Computed values

hexagonal Zr5CSb3 (space group P63/mcm) / r2SCAN meta-GGA / shear modulus G 67 GPa / elastic modulus (E) 171 GPa
Ba4La8Zn3SnO20 (space group P2) / r2SCAN+U / shear modulus G 47 GPa / elastic modulus (E) 123 GPa
tetragonal Ti2RuIr2Ge2 (space group I-42d) / r2SCAN meta-GGA / shear modulus G 101 GPa / elastic modulus (E) 261 GPa
orthorhombic YAu3 (space group Pmmn) / r2SCAN meta-GGA / shear modulus G 28 GPa / elastic modulus (E) 78 GPa